DFT-PBE run on WCoSi [Amm2, no. 38], -0.8% uniaxial strain parallel to [010] finished: computed band gap = 0.0 eV